{"compound": "Sr2ZnPAs", "space_group": "Cmc21", "system": "(110) surface, 16.3 Å film", "method": "GGA-PBEsol", "ionisation energy [eV]": 2.7}
{"compound": "monoclinic TaLi₂O₃", "space_group": "C2/m", "system": "neutral vacancy on the Li sublattice (site 3 of 3), cell size N_atoms = 36", "method": "TM", "total spin magnetic moment of the cell [Bohr magnetons]": 0.982, "maximum local spin moment [Bohr magnetons]": 0.162}
{"compound": "trigonal InYSe₃", "space_group": "P3m1", "system": "2D sheet, 1L nanosheet", "method": "N12-SX", "calculated VBM–CBM gap [eV]": 1.2}
{"compound": "orthorhombic PdCs₂Sb₂", "space_group": "Cmcm", "method": "HISS", "calculated VBM–CBM gap [eV]": 1.4}
{"compound": "trigonal MoNbS₂Se₂", "space_group": "P3m1", "system": "I at the Se position (next to 3 Nb), substitution level 1/8", "method": "rev-vdW-DF2", "electronic DOS in a window of about ±0.4 eV centered on the Fermi energy [states/eV per atom]": 0.317}
{"compound": "tetragonal FeCr₄Nb₅", "space_group": "P4/mmm", "system": "(110) slab, slab thickness = 6.5 Å", "method": "HSE03", "work function [eV]": 4.5}
{"compound": "rhombohedral scandium fluoride", "space_group": "R-3c", "system": "neutral vacancy on the Sc sublattice, F-rich environment, 32 atoms per supercell", "method": "r²SCAN", "remark": "doubtful: it includes the strain energy of another functional's geometry", "energy of formation [eV]": 3.3}
{"compound": "rhombohedral PbLa₂SnO₆", "space_group": "R3", "method": "WC", "remark": "doubtful: it includes the strain energy of another functional's geometry", "ΔEf [eV per atom]": -2.4}
{"compound": "cubic CoUPb₂O₆", "space_group": "Fm-3m", "method": "r²SCAN", "ΔEf [eV per atom]": -2.0}
{"compound": "SnSb2Te4", "space_group": "R-3m", "system": "W substituting for Sb, 1 in 8", "method": "HSE", "calculated largest gap near EF [eV]": 0.377, "calculated HOMO-LUMO energy gap ΔEHL [eV]": 0.377, "total spin magnetic moment of the cell [Bohr magnetons]": 3, "maximum local spin moment [Bohr magnetons]": 2.143}
{"compound": "tetragonal NiIr₉Cr₂", "space_group": "P4/mmm", "system": "neutral vacancy on the Cr sublattice, 48-atom simulation cell, with respect to the elemental phases", "method": "r2SCAN+rVV10", "remark": "doubtful", "energy of formation [eV]": 3.4}
{"compound": "tetragonal ScB₄", "space_group": "P4/mbm", "system": "(100) slab, slab thickness = 3.5 Å", "method": "GGA-PBEsol", "surface energy per unit area [J m⁻²]": 2.2}
{"compound": "rhombohedral SnIn₂CuAu₂", "space_group": "R3m", "method": "HISS", "electronic DOS in a window of about ±0.4 eV centered on the Fermi energy [states/eV per atom]": 0.293}
{"compound": "monoclinic Sn₄Ni₂Ca₃", "space_group": "C2/m", "method": "r²SCAN", "ΔEf [eV per atom]": -0.5}
{"compound": "orthorhombic FeTlBr₄", "space_group": "Pnna", "method": "GGA-PBEsol", "remark": "not the ground state", "total magnetic moment per atom [μB per atom]": 0.8}
{"compound": "tetragonal GaRh₂CaGe", "space_group": "I4mm", "system": "neutral Rh-on-Ge antisite defect, 25-atom simulation cell, with respect to the elemental phases", "method": "r²SCAN", "energy of formation [eV]": 2.1}
{"compound": "Sc₅SbSe₅", "system": "(100)-oriented film, ca. 12 Å thick, in the ordered crystal's own setting, outermost Sc sites occupied by Al", "method": "vdW-DF2", "calculated VBM–CBM gap [eV]": 0.0}
{"compound": "InSiTe3", "space_group": "P-31m", "method": "TASK", "calculated largest gap near EF [eV]": 1.048, "calculated HOMO-LUMO energy gap ΔEHL [eV]": 1.048}
{"compound": "open-framework silicon (Si24)", "system": "Cl on a lattice site (site 1 of 3), substitution level 1/60", "method": "GFN1-xTB (tight binding)", "calculated HOMO-LUMO energy gap ΔEHL [eV]": 0.000}
{"compound": "monoclinic Ni₃Sb₂As₂", "space_group": "P2₁/c", "system": "(010) slab, slab thickness = 6.4 Å", "method": "r2SCAN+rVV10", "work function [eV]": 4.9}
{"compound": "orthorhombic Al₆Ni₅Pt", "space_group": "Cmmm", "method": "r²SCAN", "electronic DOS in a window of about ±0.4 eV centered on the Fermi energy [states/eV per atom]": 0.418}
{"compound": "tetragonal Cd₄MgS₃Te₂", "space_group": "I-4m2", "system": "(100) slab, slab thickness = 8.6 Å", "method": "r2SCAN+D3(BJ)-ATM", "electron affinity (EA) [eV]": 3.9}
{"compound": "tetragonal TiHfN₂", "space_group": "I4₁/amd", "system": "(001) slab, slab thickness = 4.4 Å", "method": "r²SCAN", "electronic DOS in a window of about ±0.2 eV centered on the Fermi energy [states/eV per atom]": 0.516}
{"compound": "monoclinic Mn₂SCl₂", "space_group": "C2/m", "system": "neutral S-on-Mn antisite defect, 30-atom simulation cell, with respect to the elemental phases", "method": "r2SCAN+rVV10", "energy of formation [eV]": 4.3}
{"compound": "Sn2Se3", "space_group": "R-3m", "system": "sheet, 2 layers", "method": "r2SCAN+D3(BJ)", "cleavage energy Ecl [J m⁻²]": 0.3}
{"compound": "Ru4IrNiAl6", "space_group": "P4mm", "system": "neutral Al vacancy (site 1 of 6), 48-atom cell", "method": "r²SCAN", "mean outward relaxation of the nearest neighbours around the defect [Å]": -0.055, "greatest distance moved by any host atom [Å]": 0.111}
{"compound": "cubic gadolinium zirconate", "space_group": "Fd-3m", "system": "N at the O position (next to 4 Gd), substitution level 1/28", "method": "optPBE-vdW", "total spin magnetic moment of the cell [Bohr magnetons]": 55, "maximum local spin moment [Bohr magnetons]": 6.760}
{"compound": "tetragonal LiNaTe", "space_group": "P4/nmm", "system": "(100) slab, slab thickness = 11.2 Å", "method": "GGA-PBEsol", "ionisation energy [eV]": 4.6}
{"compound": "Y4ZnN3", "space_group": "P63/mmc", "method": "r2SCAN+D3(BJ)", "electronic DOS in a window of about ±0.4 eV centered on the Fermi energy [states/eV per atom]": 0.394}
{"compound": "cubic W₃Fe", "space_group": "Fm-3m", "method": "rVV10", "electronic DOS in a window of about ±0.2 eV centered on the Fermi energy [states/eV per atom]": 0.578, "Fermi-surface average of vF [10⁵ m/s]": 3.245, "electron spin polarization in an energy window around EF [%]": 29.05, "maximum local spin moment [Bohr magnetons]": 1.716}
{"compound": "Hf3TaRu4", "space_group": "P4/mmm", "system": "Sc substituting for Hf (site 2 of 2), 1 in 12", "method": "GGA-PBEsol", "electronic DOS in a window of about ±0.4 eV centered on the Fermi energy [states/eV per atom]": 0.530}
{"compound": "MoAl2", "space_group": "Cmcm", "method": "HSE", "electronic DOS in a window of about ±0.2 eV centered on the Fermi energy [states/eV per atom]": 0.180}